Calculations on tetragonal AgZnGaTe3 in I-42d with the study of doping limits (r2SCAN, against HSE06's band edges) yield a p-type doping limit relative to the valence band maximum of 0.10 eV, an n-type Fermi-level pinning position below the conduction band edge of 0.52 eV and a lower of the two doping limits, each measured into the gap from its band edge of 0.10 eV.
With the study of doping limits (r2SCAN, against HSE06's band edges), we obtain for tetragonal Ba2AgInO4 in P4/mmm a p-type doping limit relative to the valence band maximum of 0.21 eV.
With the study of doping limits (r2SCAN+rVV10, against HSE06's band edges), we obtain for LaGaSe2 in R-3m a p-type doping limit relative to the valence band maximum of 0.57 eV and an n-type Fermi-level pinning position below the conduction band edge of 1.14 eV.
Calculations on chalcopyrite CuInS2 in I-42d with the study of doping limits (r2SCAN, against HSE06's band edges) yield a p-type doping limit relative to the valence band maximum of -0.15 eV, an n-type Fermi-level pinning position below the conduction band edge of -0.26 eV and a lower of the two doping limits, each measured into the gap from its band edge of -0.26 eV.